BEEF-vdW on rev-vdW-DF2 geometries run on pristine (100) facet of Cu, ordered monolayer of the phosphonic acid C6H7O3P (R-PO(OH)2 → RPO3H* + ½ H2, R = phenyl), molecules packed at 5.26 per nm², 2 to a cell (remark: this kind of calculation missed its lab check; such changes were mostly too negative; a proton has passed between the heads, so the equation gives their average form) finished: change in work function on coating = -1.50 eV